{"formula": "VPd3", "sg": "Fmmm", "case": "+1% biaxial strain in the (001) plane", "xc": "PET-OMat-S (machine-learned potential)", "energy relative to the unstrained cell [meV/atom]": 1.908, "mean in-plane stress, positive in tension [GPa]": 2.043}